According to RPBE, Co at the coincidence interface of Mo(001) with TiN(001) (one solute atom per 0.79 nm², matched at 8:9 surface cells, rotated by 45°, TiN strained by -0.7% and -0.7%) (remark: the same calculation in r2SCAN missed its lab check; an idealized interface, with no sites tried inside the TiN) has a free-surface minus interface segregation energy per solute atom (Rice-Wang, negative = embrittling), with the solute on the Mo fracture surface of 1.19 eV.
According to HSE06 ΔSCF on r²SCAN geometries, a random atom in amorphous InGaZnO4 with a low mass density of 5.53 g cm⁻³ (pristine) (remark: not checked against measurements; a learned potential made the glass) has a mean In 3d core-level binding-energy shift over 16 sites (relative to the In mean in the defect-free film) of 0.01 eV, an In 3d BE shift vs. the defect-free film's In mean (lowest of 16 sites) of -0.45 eV, a maximum ΔEB(In 3d) over 16 sites, referenced to the mean for In in the defect-free film of 0.33 eV, a 1σ spread of the In 3d core-level binding-energy shift over 16 sites of 0.20 eV, a mean In 3d binding energy of the 6 sites bound to 5 O minus that of all In atoms in the defect-free film of 0.07 eV and a mean In 3d binding energy of the 10 sites bound to 6 O minus that of all In atoms in the defect-free film of -0.02 eV.
According to RPBE//r²SCAN+rVV10, a neutral Si atom on Ge's site in clean Ge(001)-2x1 (surface supercell of 1.28 nm²) (remark: r2SCAN+rVV10 missed its lab check) has a segregation energy from layer 9 to layer 6, negative if favorable of 0.00 eV.
At the HSE06 on r²SCAN geometries level, a Ga atom (neighbours O at 1.85, 1.85, 1.88 and 1.90 Å; nearest metal Ga at 3.00 Å; 2.34 Å from the defect) at an O vacancy holding one H (charge 0; as H on metal; the missing O was bonded to 1 In and 3 Ga; nearest metals Ga at 1.9 Å, Ga at 2.1 Å, In at 2.3 Å, Ga at 2.3 Å and In at 3.5 Å) in amorphous In-Ga oxide (In:Ga = 1:5) (remark: a learned potential made the glass; it may ionize in a larger cell; this form is never the stable one in HSE06) shows a s contribution to the local spin moment in the PAW sphere of 0.004 electrons, a spin-up minus spin-down p occupancy of the atom's PAW sphere of 0.006 electrons and a nd↑ − nd↓ in the atom's PAW sphere of 0.003 electrons.
According to HSE06 on r²SCAN+rVV10 geometries, a free-standing (-111) film of 2 cation layers cut from monoclinic (P21/c) HfO2 (with 4 H2O taken up on each face per 44 Å² cell) (remark: not checked against measurements; some molecules are loosely bound and turn easily; sensitive to the arrangement of H; the k-mesh can miss a band edge) has a mean ionization potential (IP) of the top and bottom surfaces of 6.20 eV, an electron affinity E_vac − EC (avg. of both sides) of 0.71 eV and a calculated E_gap (counting any surface states) of 5.49 eV.
According to rev-vdW-DF2//r²SCAN+rVV10, the reaction [C4H7O2]* + Ru(tmm)(CO)3 → [C4H7O2]Ru(tmm)(CO)2* + CO (Ru(tmm)(CO)3 = tricarbonyl(trimethylenemethane)ruthenium) at a full inhibitor layer of butanoic acid (bound by nPrCOOH + OH* → C4H7O2* + H2O; 3.4 per nm²), less one molecule per cell, on a-SiO2 (4.1 OH/nm²) (supercell area of 1.45 nm²) (remark: not checked against measurements; one patch of a glass that a learned potential made; the slab has a lower form) has a ΔE, separated reactants → adsorbed products of 0.78 eV.
According to LAK on r²SCAN geometries, an O atom (neighbours Ga at 1.89 Å (which has 5 O), In at 2.15 Å (4 O), In at 2.22 Å (6 O); 3.09 Å from the defect) at an O vacancy (charge +1; the missing O was bonded to 1 In, 1 Ga and 1 Zn; nearest metals Ga at 1.7 Å, In at 2.0 Å, Zn at 2.3 Å, In at 3.2 Å and Zn at 3.4 Å) in amorphous In-Ga-Zn oxide (In:Ga:Zn = 4:2:3) (remark: a learned potential made the glass; this form is never the stable one in HSE06) has a s contribution to the local spin moment in the PAW sphere of 0.006 electrons and a spin-up minus spin-down p occupancy of the atom's PAW sphere of 0.088 electrons.
According to B3LYP-D4/C-PCM with no outer waters, [Co(NO3)(H2O)5]²⁺(aq) (octahedral, singlet, ligand bound by 1 O; ligand, in any protonation state: nitrate) has a bond distance R(Co–O) to the ligand of 1.900 Å, a shortest Co–Ow bond distance of 1.906 Å and a longest Co–OH2 bond length of 1.925 Å.
At the r²SCAN+rVV10 level, bis(cyclopentadienyl)dihydridomolybdenum adsorbed on a full inhibitor layer of aniline (bound by aniline + OH* → C6H6N* + H2O; 4.5 per nm²), less one molecule per cell, on amorphous Al2O3 with 7.2 OH per nm² (1.11 nm² cell) (remark: not checked against measurements; one patch of a glass that a learned potential made; the slab has a lower form) shows a non-dissociative adsorption energy (negative if bound) of -0.68 eV.
At the HSE06 at r²SCAN's lattice level, H in an interstitial position next to a vacancy on the N sublattice (H_i–V_N) in β-N4Si3 (charge -3, Cs symmetry, local vibrational mode: the highest of 2, mainly a stretch of Si-H) shows a harmonic frequency ω of 1768 1/cm.
At the r²SCAN+rVV10 level, the reaction Me* + H* → CH4 (ligand's removal by adsorbed hydrogen; following CH4 → Me* + H*) on bare Ir(111) (1.02 nm² cell) shows a change in activation barrier due to zero-point energy of -0.04 eV and a ΔZPE of reaction (to separated products) of 0.05 eV.
At the DFT (r2SCAN) level, the 36 Zn atoms in amorphous indium gallium zinc oxide with an atomic ratio of In:Ga:Zn = 1:1:2 (no defects, quench #6) (remark: such values missed their lab check; a learned potential made the glass) shows a site-averaged absolute value of C_Q for ⁶⁷Zn (all Zn sites) of 21.5 MHz, a mean zinc-67 quadrupolar coupling magnitude C_Q for the 29 atoms with 4 oxygen nearest neighbours of 22.0 MHz and a mean zinc-67 quadrupolar coupling magnitude C_Q for the 7 atoms with 5 oxygen nearest neighbours of 19.4 MHz.